Computed values

Calculations on the Ruᵢ defect in Si (charge 0, spin 1, about Td symmetry, nucleus: Si with 4 Si at 2.35 to 2.36 Å, 4.73 Å from the atom with the most spin, mean of 4 alike) with PBEsol on HSE06 geometries (remark: the isotropic part lacks core polarization) yield an isotropic ²⁹Si hyperfine coupling a of 0.98 MHz and an axial ²⁹Si hyperfine coupling b (A∥ = a + 2b) of -0.09 MHz.